First-principles data

| Formula | Case | Method | Remark | Result |
|---|---|---|---|---|
| HF etching step in water breaking the Si-O bond of SiF-O at a corner of the otherwise H-capped prism Si6O9, on the edge between its two triangles, a cluster model of SiO2 | 3 additional explicit water molecules, 1 M etchant, associative mechanism | PBE0-D3(BJ)/SMD//B3LYP-D4 | this method missed its lab check | TS4 Gibbs energy ΔG referenced to the separate reactants at 25 °C (Si–O bond rupture) 47.8 kJ mol⁻¹; relative free energy of the product complex (PC) at 25 °C, with the sum of the isolated reactants set to zero 24.5 kJ mol⁻¹ |
| wet-etch step in which HF in water breaks the Ge-O bond of Ge(OH)F2-OSiH3 (cluster model of the oxide formed on SiGe) | 3 additional explicit water molecules, 1 M etchant, associative mechanism | LC-ωPBE-D3(BJ)/SMD//B3LYP-D4 | this method missed its lab check | TS4 Gibbs energy ΔG referenced to the separate reactants at 25 °C (Ge–O bond rupture) 14.9 kJ mol⁻¹; relative free energy of the product complex (PC) at 25 °C, with the sum of the isolated reactants set to zero -1.5 kJ mol⁻¹ |
| aqueous Ge-O scission with F⁻ as the etching species (Ge(OH)-OGeOH cluster for GeO) | 3 additional explicit water molecules, 1 M etchant, associative mechanism | ωB97M-V/C-PCM//B3LYP-D4 | this method missed its lab check | Gibbs energy of the fourth transition state relative to the separated reactants (Ge-F forms and Ge-O breaks, 25 °C) 36.1 kJ/mol; relative free energy of the product complex (PC) at 25 °C, with the sum of the isolated reactants set to zero -26.7 kJ mol⁻¹ |
| the aqueous cleavage of the Si-N bond of Si(NH2)F2-NHSiH3 (a cluster model of silicon nitride) by H3PO4 with H3O⁺ | 3 further explicit waters, etchant at 1 mol/L, its parts already together, associative path | ωB97M-V/SMD//B3LYP-D4 | this method missed its lab check; in ωB97M-V/SMD it lies below a neighboring minimum, so is no barrier from that side | Gibbs free energy change at 25 °C from the separated reactants to transition state 4 (H-transfer step) -76.0 kJ mol⁻¹ |
| H3PO4-mediated Si–O bond scission in the SiO2 model cluster SiF3-OSi(OH)3 in water | 4 additional explicit water molecules, 1 M etchant, associative mechanism | PBE0-D3(BJ)/SMD//B3LYP-D4 | this method missed its lab check; in ωB97M-V/SMD it lies below a neighboring minimum, so is no barrier from that side | Gibbs free energy change at 25 °C from the separated reactants to transition state 4 (H-transfer step) 35.7 kJ mol⁻¹ |
| Si–N bond cleavage by H3PO4 together with H3O⁺ in the silicon nitride cluster model SiF3-NHSiH3 in aqueous solution | reactants plus 3 explicit H2O, preformed etchant complex conc. 1 M, associative mechanism | ωB97M-V/SMD//B3LYP-D4 | this method missed its lab check | Gibbs free energy of TS4 (Si–N cleavage and H transfer) relative to the separated reactants at 25 °C 21.7 kJ mol⁻¹; relative free energy of the product complex (PC) at 25 °C, with the sum of the isolated reactants set to zero -33.9 kJ mol⁻¹ |